First-principles data

gaseous Nb(NtBu)(NEt2), name: (tert-butylimido)(diethylamido)niobium | ωB97M-V//ωB97X-D3(BJ) (remark: a ground state's spin is unsure; spin-contaminated) | Nb 5s share of the extra electron's orbital in the relaxed anion 62 % | Nb 4d share of the extra electron's orbital in the relaxed anion 28 % | share of the extra electron's orbital in the relaxed anion that lies outside the free atoms' occupied shells 5 % | root-mean-square radius of the extra electron's orbital in the relaxed anion 2.3 Å
gaseous NbO2, name: niobium dioxide | ωB97M-V//ωB97X-D3(BJ) (remark: spin-contaminated) | Nb 5s share of the extra electron's orbital in the relaxed anion 56 % | Nb 4d share of the extra electron's orbital in the relaxed anion 27 % | share of the extra electron's orbital in the relaxed anion that lies outside the free atoms' occupied shells 12 % | root-mean-square radius of the extra electron's orbital in the relaxed anion 1.9 Å